Computed values

- Hf2SrBaO6 [P4/mmm], -2% [010] uniaxial strain: DFT-PBE mean transverse strain 0.524 %
- In5AlP6 [P-4m2], -1.2% uniaxial strain along [001]: DFT-PBE mean transverse strain 0.407 %
- MoTiSe4 [P-6m2], +1% [0001] uniaxial strain: PBE+D3(BJ) mean transverse strain -0.073 %
- Ni3Co4Fe7 [P4/mmm], +1% [001] uniaxial strain: DFT-PBE mean transverse strain -0.497 %
- 1T-CrS2, +2.4% [1-100] uniaxial strain: rev-vdW-DF2 mean transverse strain -0.742 %
- ZnMgSe2 [R-3m], +1% [0001] uniaxial strain: DFT-PBE mean transverse strain -0.226 %
- TiZrBa2O6 [P4/mmm], -1% [110] uniaxial strain: DFT-PBE mean transverse strain 0.240 %
- Na2PO8Cl [P3], -1.5% [0001] uniaxial strain: DFT-PBEsol mean transverse strain 1.122 %
- Nb5ZrCN5 [P4mm], +1.6% [001] uniaxial strain: DFT-PBEsol mean transverse strain -0.523 %
- SnSi2Ge3 [P3m1], -2% [0001] uniaxial strain: DFT-PBEsol mean transverse strain 0.406 %
- Al12Hf3Sc [P4mm], -1% [001] uniaxial strain: DFT-PBE mean transverse strain 0.183 %
- Sr3Ba3Cs2 [R3m], -2% [0001] uniaxial strain: DFT-PBE mean transverse strain 0.179 %
- GeSiCSn [R3m], -2% [0001] uniaxial strain: DFT-PBEsol mean transverse strain 0.344 %
- WMgSr2O6 [I4/m], -0.8% [001] uniaxial strain: DFT-PBEsol mean transverse strain 0.251 %
- Al2In3Sc2N7 [R3m], +0.5% [0001] uniaxial strain: DFT-r2SCAN mean transverse strain -0.089 %
- L10 NiFe [P4/mmm], -0.75% uniaxial strain along [001]: DFT-PBE mean transverse strain 0.248 %
- Al3AuCo [P3m1], +1% [0001] uniaxial strain: DFT (LDA) mean transverse strain -0.241 %
- Sb2SeTe2 [R3m], -1% [11-20] uniaxial strain: r2SCAN+D3(BJ) mean transverse strain 0.341 %
- CaSnO3 [R-3], -0.5% uniaxial strain along [0001]: DFT-PBEsol mean transverse strain 0.110 %
- Mo2S2TeSe [P3m1], -1% [11-20] uniaxial strain: rev-vdW-DF2 mean transverse strain 0.200 %
- SnTiBa2O6 [P4mm], -1.5% [110] uniaxial strain: DFT-PBEsol mean transverse strain 0.451 %
- alpha-quartz-type AlPO4, +1.5% [11-20] uniaxial strain: DFT-PBEsol mean transverse strain -0.214 %
- In5GaN6 [P3m1], +0.5% uniaxial strain along [0001]: DFT-PBE mean transverse strain -0.127 %
- Cu2ZnZrS4 [I-42m], -2.25% uniaxial strain along [001]: DFT-PBEsol mean transverse strain 0.891 %
- NbP [I4_1md], +2% [001] uniaxial strain: DFT-PBEsol mean transverse strain -0.519 %
- Al2RuCo [P4/mmm], +1.5% [001] uniaxial strain: DFT-PBEsol mean transverse strain -0.458 %
- Ti2ZrSnO8 [I-4], +2.4% uniaxial strain along [001]: DFT-PBEsol mean transverse strain -0.445 %
- NiNaKF4 [I4mm], -1% [110] uniaxial strain: DFT-PBEsol mean transverse strain 0.343 %
- IrWO6 [P4/mmm], +2.4% [001] uniaxial strain: DFT-r2SCAN mean transverse strain -0.190 %
- MoTiN2 [P-6m2], -1.2% [1-100] uniaxial strain: DFT-PBE mean transverse strain 0.329 %
- tetragonal SrC2 [I4/mmm], +3% uniaxial strain along [110]: DFT-PBE mean transverse strain -0.393 %
- In2EuSi2 [P4mm], -2.4% [001] uniaxial strain: DFT-PBEsol mean transverse strain 0.587 %